Simulation summary

Ga₂O₃ (space group P6₃/mmc) by HSE06 (remark: doubtful: it includes the strain energy of another functional's geometry) -> total-energy difference E − E_C2/m 86.60 meV atom⁻¹